First-principles data

Formula & Case & Method & Remark & Fermi contact hyperfine parameter a of ¹¹⁵In [MHz] & b(¹¹⁵In) (A∥ = a + 2b) [MHz] \\
\hline
c-indium(III) oxide & (Ge$_{\mathrm{In}}$ + Zn$_{\mathrm{In}}$) complex, charge +1, spin 1/2, on the In site with 6 O at a mean 2.18 Å and the In site with 6 O at a mean 2.19 Å, about C1 symmetry, nucleus: In with 6 O at 2.14 to 2.26 Å, 4.71 Å from the atom with the most spin & hybrid DFT (HSE06) & a lower, rearranged state exists; the isotropic part lacks core polarization & -100 & 3.00 \\